1. monoclinic Al2Cu2STe3 (C2, monoclinic): r2SCAN+rVV10 and r2SCAN frequency of the strongest IR mode 392 1/cm, intensity of the strongest IR band 676 km/mol, combined IR intensity of all vibrational modes 2042 km/mol, highest polar LO phonon frequency 420 1/cm
2. Ag3SF (R3), electrons: r2SCAN + SOC (remark: The undoped crystal's own electrons and holes change the coefficient by 10 μV/K or more up to 10¹⁹ per cm³ at 900 K, and the second set's often at heavier doping and lower temperature too. Those values hang on the gap, and on giving electrons and holes the same relaxation time. r2SCAN usually makes a gap too narrow. HSE06 gives these bands a gap of 1.43 eV) 600 K Seebeck coefficient when doped to 1e+18 carriers per cubic centimeter -429 μV K⁻¹, 600 K Seebeck coefficient when doped to 1e+19 carriers per cubic centimeter -243 μV K⁻¹, 600 K Seebeck coefficient when doped to 1e+20 carriers per cubic centimeter -91 μV K⁻¹
3. hexagonal GaOPSr (P63mc, hexagonal), valence-band holes: HSE06 + SOC 900 K Seebeck coefficient when doped to 1e+18 carriers per cubic centimeter 676 μV K⁻¹, 900 K Seebeck coefficient when doped to 1e+19 carriers per cubic centimeter 478 μV K⁻¹, 900 K Seebeck coefficient when doped to 1e+20 carriers per cubic centimeter 285 μV K⁻¹, 900 K Seebeck coefficient when doped to 1e+21 carriers per cubic centimeter 108 μV K⁻¹
4. orthorhombic BiGd3O7 (Cmcm, orthorhombic), at 300 K: r2SCAN phonon thermal conductivity in the a direction inside one 100 nm grain 1.6 W/mK, intragrain lattice thermal conductivity along b for a grain size of 100 nm 1.6 W/mK, c-axis κph within one 100 nm crystallite 2.1 W/mK
5. monoclinic Ca2CoF6 (P21/c, monoclinic): r2SCAN+U per-axis rms displacement of Ca atoms from equilibrium at 298 K 0.099 Å, per-axis rms displacement of Co atoms from equilibrium at 298 K 0.096 Å, per-axis rms displacement of F atoms from equilibrium at 298 K 0.115 Å
6. orthorhombic LiBeN2H5F4 (lithium hydrazinium fluoroberyllate) (Pna21, orthorhombic): r2SCAN conduction-band Fröhlich electron–phonon coupling constant 5.66, average LO phonon energy 57 meV
7. orthorhombic CdCsGdSe3 (Cmcm, orthorhombic): r2SCAN+rVV10 lattice vibrational free energy at 50 K 19 meV/atom, lattice vibrational free energy at 100 K 11 meV/atom, lattice vibrational free energy at 200 K -18 meV/atom, lattice vibrational free energy at 298 K -58 meV/atom, lattice vibrational free energy at 600 K -228 meV/atom, lattice vibrational free energy at 1000 K -512 meV/atom
8. BiCr3(BO3)4 (R32), at 600 K: r2SCAN+U frequency below which phonons contribute 50% of κL 88 1/cm, frequency below which phonons contribute 90% of κL 279 1/cm